First-principles data

r2SCAN on r2SCAN+rVV10 geometries run on bare Co(0001), surface Co atom (bonded to 9 Co, and to N of the adsorbate; level with the adsorbate-free surface's top heavy atom) beside intact adsorbed pyrrole, coverage 1.19 per nm² finished: net Bader charge of the cobalt atom in the ground state = 0.17 e, Bader charge of Co with the core hole (hole charge included) = 0.04 e, Co atomic spin moment (ground state) = 1.77 μ_B, local spin magnetic moment on Co in the core-hole state = 0.47 μ_B